DFT results

When Bi3AgSe5 (C2/m, No. 12) is calculated with HSE06 hybrid DFT, the theoretical band gap is 0.75 eV.

We ran r2SCAN meta-GGA on RhCoSc4 (C2/c, No. 15) and found that its theoretical band gap is 0.00 eV.

We ran r2SCAN meta-GGA on Ni2Zr3Si4 (C2/m, No. 12) and found that its theoretical band gap is 0.00 eV.

When NiZrP2 (Pnma, No. 62) is calculated with HSE06 hybrid DFT, the theoretical band gap is 0.00 eV.

We ran r2SCAN meta-GGA on PdNb8Si2Sb4 (I-42m, No. 121) and found that its theoretical band gap is 0.00 eV.

We ran HSE06 hybrid DFT on ScRb2Te3O12 (R-3m, No. 166) and found that its theoretical band gap is 0.00 eV.

We ran HSE06 hybrid DFT on InLaNa2F8 (Pmmm, No. 47) and found that its theoretical band gap is 6.75 eV.

When La4Bi3As (Cmmm) is calculated with HSE06 hybrid DFT, the theoretical band gap is 0.00 eV.

When Ga2AuCuSe4 (I-4, No. 82) is calculated with HSE06 hybrid DFT, the theoretical band gap is 0.86 eV.

When C4H9O3ReS (P2_12_12_1, No. 19) is calculated with HSE06 hybrid DFT, the theoretical band gap is 3.54 eV.

We ran r2SCAN meta-GGA on Al3GaLa3 (C2/m, No. 12) and found that its theoretical band gap is 0.00 eV.

We ran r2SCAN+rVV10 on TlLiTe2 (I-42d, No. 122) and found that its theoretical band gap is 1.05 eV.

When V2NiAg2Te6 (P-1, No. 2) is calculated with HSE06 hybrid DFT, the theoretical band gap is 0.00 eV.

When Ce5Y3N8 (R-3m) is calculated with HSE06 hybrid DFT, the theoretical band gap is 0.00 eV.

When CoLi4H6 (P4/mnc, No. 128) is calculated with HSE06 hybrid DFT, the theoretical band gap is 0.00 eV.

When Ag4TeSe5 (I4/m, No. 87) is calculated with HSE06 hybrid DFT, the theoretical band gap is 0.00 eV.

When SnGeF6 (C2/m, No. 12) is calculated with HSE06 hybrid DFT, the theoretical band gap is 5.60 eV.

We ran r2SCAN meta-GGA on NiMgY (Pmma, No. 51) and found that its theoretical band gap is 0.00 eV.

We ran HSE06 hybrid DFT on NbSeI (R3m, No. 160) and found that its theoretical band gap is 1.10 eV.

When Rh3Ba4O10 (P2_1/c, No. 14) is calculated with HSE06 hybrid DFT, the theoretical band gap is 0.98 eV.

When C18H8Mn2O6 (P2_1/c, No. 14) is calculated with r2SCAN+rVV10, the theoretical band gap is 2.96 eV.

When CoEuLaH6 (F-43m, No. 216) is calculated with HSE06 hybrid DFT, the theoretical band gap is 0.00 eV.

When AgNa4TeO6 (C2/c, No. 15) is calculated with HSE06 hybrid DFT, the theoretical band gap is 1.96 eV.

We ran HSE06 hybrid DFT on Mg5BaSb4 (P-3m1, No. 164) and found that its theoretical band gap is 0.81 eV.

When SrLi3P2 (C2/m, No. 12) is calculated with HSE06 hybrid DFT, the theoretical band gap is 0.88 eV.

When IrSr3KO6 (R-3c, No. 167) is calculated with HSE06 hybrid DFT, the theoretical band gap is 1.31 eV.

When VSe4Br (C2/c, No. 15) is calculated with HSE06 hybrid DFT, the theoretical band gap is 0.50 eV.

When CaReO4Cl·2H2O (Cmcm, No. 63) is calculated with HSE06 hybrid DFT, the theoretical band gap is 4.59 eV.

We ran HSE06 hybrid DFT on Zn2TeSe (P-4m2, No. 115) and found that its theoretical band gap is 1.99 eV. Experiment gives ZnSe0.5Te0.5 (alloy, F-43m) a band gap of 2.3 eV.

When ZnNi2Ti (P4/mmm, No. 123) is calculated with r2SCAN meta-GGA, the theoretical band gap is 0.00 eV.

When C7H8N2O8 (P-1, No. 2) is calculated with HSE06 hybrid DFT, the theoretical band gap is 4.02 eV.

When IrCeGeH (P-6m2, No. 187) is calculated with HSE06 hybrid DFT, the theoretical band gap is 0.00 eV.